{"compound": "a-Al2O3-coated a-InGaZn4O7", "system": "Zn atom (bonded to 3 O at 1.95 to 2.07 Å; 2.0 Å from the defect's centre; 1.1 Å into the amorphous InGaZn4O7 from the interface) at N on O's site with added H (charge 0; 1.7 Å into the amorphous InGaZn4O7 from the interface) in a stack", "method": "PBEsol ΔSCF on HSE06 geometries", "remark": "atoms' shifts narrowly missed their lab check; one small model of the interface; a lower structure may be missing", "core-level shift (CLS) of Zn 2p from its mean binding energy inside the pristine (defect-free) amorphous InGaZn4O7 [eV]": 0.30, "initial-state (IS) core-level shift ΔE_IS of Zn 2p, with the mean binding energy inside the defect-free amorphous InGaZn4O7 taken as zero [eV]": 0.14, "total minus initial-state Zn 2p BE shift, both measured from the mean line inside the amorphous InGaZn4O7 with the defect absent [eV]": 0.16}
{"compound": "Li-for-Al substitution at the (11-20) 180° domain wall of wurtzite-structure AlN", "system": "the armchair inversion boundary, charge -2, one defect per 107 Å² of wall", "method": "r2SCAN+rVV10", "remark": "not checked against measurements; uncorrected for its images' field, which can attract the wall", "binding energy of the defect to the domain wall, positive for attraction [eV]": 0.120, "magnitude of the energy change of the defect from one domain to the other [eV]": 0.000}
{"compound": "[Mn(H2O)6]³⁺(aq)", "system": "octahedral, quintet", "method": "B3LYP-D4/C-PCM with no outer waters", "length of the O–H bond to the most positive H atom [Å]": 0.977, "zero-point energy [kJ/mol]": 394.2, "number of atoms coordinated to Mn": 6}
{"compound": "Si–H bond cleavage in Si(OH)2F-H by HF2⁻ in aqueous solution", "system": "3 further explicit waters, etchant at 1 mol/L, associative path", "method": "PBE0-D3(BJ)/SMD//B3LYP-D4", "remark": "this method missed its lab check; the change with temperature is unreliable", "log10 of the per-bond transition state theory rate in s⁻¹ at 80 °C in 1 M etchant": 3.7}
{"compound": "the reaction CH2C(O)CHCCH* → CH2C(O)CHC* + CH* on Mo(110)", "method": "r2SCAN+rVV10//rev-vdW-DF2", "remark": "the same calculation in rev-vdW-DF2 missed its lab check", "activation energy from the adsorbed reactant [eV]": 0.87}
{"compound": "SrGeO3 adopting a defect-pyrochlore lattice", "system": "stress-free", "method": "r2SCAN+rVV10", "remark": "not checked against measurements; the defect-pyrochlore cell's phonons weren't tested", "total energy with respect to the perovskite phase [meV per formula unit]": 1568.9}
{"compound": "an O dangling bond (backed by one Si) near the interface of SiO2 on Si0.75Ge0.25(001) strained to Si", "system": "5.3 Å into the amorphous SiO2 from interface 1, total charge 0, reaction: O-H → bare O + H on a nearby anion", "method": "HISS + transition-state theory with a kT/h prefactor", "remark": "one path at one site in one model; not checked against measurements", "log10 of the ZPE-corrected forward rate constant in s⁻¹ at 125 °C": -25.0, "log10 of the ZPE-corrected forward rate constant in s⁻¹ at 400 °C": -9.3, "log10(k_reverse [s⁻¹]) at 125 °C, incl. ZPE": 7.6, "log10(k_reverse [s⁻¹]) at 400 °C, incl. ZPE": 10.0}
{"compound": "Mg/Nb co-substituted GaN in the layered hexagonal phase, kept flat, with cation-site fractions of 25% and 12.5%, respectively", "system": "stress-free, one quasi-random Ga30Mg12Nb6N48 cell", "method": "LDA", "remark": "not checked against measurements", "a lattice parameter [Å]": 3.393, "c lattice parameter [Å]": 4.478}